zinc-blende aluminum phosphide, shear strain of +3% between the [110] and [001] directions | r2SCAN+D3(BJ)-ATM (remark: without LO-TO splitting) | ω_max(Γ): 448 cm⁻¹; vs experimental value: unstrained AlP (F-43m): zone-centre TO phonon 54.6 meV (300 K)
NbFeIrNi (P2/m) | PBEsol+DMFT | theoretical band gap E_g: 0.00 eV